WC run on RbKLaYO₄ (space group P2/m) finished: harmonic mean of the directional hole effective masses = 1.157 mₑ, maximum zone-centre phonon frequency ω_max of the modelled cell = 480.4 cm^-1
r2SCAN run on Al₆N₅P (space group P31m) (remark: doubtful) finished: harmonic mean of the directional hole effective masses = 0.863 mₑ
LDA+U run on BeLiVO4 (space group I-4) (remark: doubtful) finished: harmonic mean of the directional hole effective masses = 5.276 mₑ
r2SCAN run on In2Al4P5As (space group P3m1) finished: harmonic mean of the directional hole effective masses = 0.354 mₑ
r2SCAN run on Na₂PtS₂ (space group Immm) finished: harmonic mean of the directional hole effective masses = 1.130 mₑ
OFR2 run on Cd₄SnSiO₈ (space group P2/m) finished: harmonic mean of the directional hole effective masses = 4.915 mₑ
AM05 run on Be₂CdZnS₄ (space group P3m1) finished: harmonic mean of the directional hole effective masses = 0.613 mₑ
r2SCAN run on SrAlGaS₂Se₂ (space group Ama2) finished: harmonic mean of the directional hole effective masses = 0.775 mₑ, maximum zone-centre phonon frequency ω_max of the modelled cell = 451.9 cm^-1, ΔE_mix vs. Cccm SrGa₂S₂Se₂ and Cccm SrAl₂S₂Se₂ = 1.500 meV atom⁻¹
r2SCAN run on FrBiF₆ (space group R3̄) (remark: doubtful) finished: harmonic mean of the directional hole effective masses = 3.799 mₑ
TASK run on KNa₂SbO₄ (space group I4̄2m) (remark: doubtful) finished: harmonic mean of the directional hole effective masses = 5.292 mₑ
TASK run on Ga₄NAs₂Sb (space group I4̄) finished: harmonic mean of the directional hole effective masses = 0.148 mₑ
PBEsol run on Cs2AgRhCl6 (space group P-3m1) finished: harmonic mean of the directional hole effective masses = 2.475 mₑ, VRH shear modulus G = 4.95 GPa, Young's modulus (Voigt–Reuss–Hill average) = 12.78 GPa, c11 = 24.95 GPa, c12 = 7.60 GPa
r2SCAN+D3(BJ)-ATM run on Mg3Hf2ZrIr3Al3 (space group Imm2) (remark: doubtful) finished: harmonic mean of the directional hole effective masses = 0.613 mₑ
PBEsol run on Sr₂ZnSbBi (space group Cmc2₁) (remark: doubtful: the gap is so narrow that the bands may be inverted) finished: harmonic mean of the directional hole effective masses = 0.127 mₑ
r2SCAN run on In₃Ga₂AlN₆ (space group Pmm2) finished: harmonic mean of the directional hole effective masses = 0.296 mₑ
r2SCAN run on NaAsS₂ (space group Cc) (remark: doubtful) finished: harmonic mean of the directional hole effective masses = 1.074 mₑ